Computed values

* Ba3MnSn2O9 in P-3m1, (0001) surface, ending in Sn over BaO3, from the bulk band edges: hybrid DFT (HSE06) ionisation energy 6.5 eV
* ZnBe2Se3 in Cc, (101) surface, ending in Se over ZnBe2Se, from the bulk band edges: hybrid DFT (HSE06) ionisation energy 6.3 eV
* Fe5O8(111) slab in C2/m, monoclinic, O-terminated, with Fe2O2, O and Fe beneath, from the bulk band edges: DFT (r2SCAN) ionisation energy 6.2 eV
* SnN2Se2 in C2/m, (100) surface, ending in Se over N, from the bulk band edges: hybrid DFT (HSE06) ionisation energy 6.8 eV
* Mn2VO3(PO4) in Cm, monoclinic, (010) surface, Mn-terminated, with O beneath, from the bulk band edges: r2SCAN+U ionisation energy 5.6 eV
* Cd2TeSe in P3m1, (11-20) surface, ending in Cd2TeSe over Cd2TeSe, from the bulk band edges: r2SCAN+rVV10 ionisation energy 5.5 eV
* AgSnO(AsO4) in C2/c, (100) surface, ending in O over O and AgSnOAs, from the bulk band edges: hybrid DFT (HSE06) ionisation energy 7.2 eV
* SrZrGe2O7(100) slab in C2, monoclinic, GeO-terminated, with O beneath, from the bulk band edges: DFT (r2SCAN) ionisation energy 8.1 eV
* α-YSF(100) slab in P4/nmm, tetragonal, YSF-terminated, with YSF beneath, from the bulk band edges: hybrid DFT (HSE06) ionisation energy 6.2 eV
* BaCuTe2O7(010) slab in Ama2, orthorhombic, terminated by half a plane of O, with O beneath, from the bulk band edges: hybrid DFT (HSE06) ionisation energy 8.7 eV
* KPb2Br5 in I4/mcm, (001) surface, ending in half a plane of K over 2 Br, from the bulk band edges: hybrid DFT (HSE06) ionisation energy 6.1 eV
* MgP2O6(110) slab in C2/c, monoclinic, O-terminated, with P beneath, from the bulk band edges: DFT (r2SCAN) ionisation energy 10.6 eV